[DFT-PBEsol] MgLaRu (space group P-62m): bulk modulus = 77 GPa
[rVV10] TaNb2Se6H3 (space group Cm): bulk modulus = 53 GPa